Simulation summary

With r2SCAN, we obtain for a Ga atom (bonded to 4 O; 3.24 Å from the defect) at an O vacancy holding one H (charge -1; as H on metal; the missing O was bonded to 2 In, 1 Ga and 1 Zn; nearest metals In at 1.6 Å, In at 2.0 Å, Zn at 2.2 Å, Ga at 3.3 Å and Ga at 3.4 Å) in am-InGaZnO4 (remark: such values missed their lab check; a learned potential made the glass; metals trap two of the electrons, and in HSE06 such forms are almost never as stable as charge +1) a NQCC C_Q for Ga-71 of 25.0 MHz and a quadrupolar asymmetry parameter ηQ of 0.28.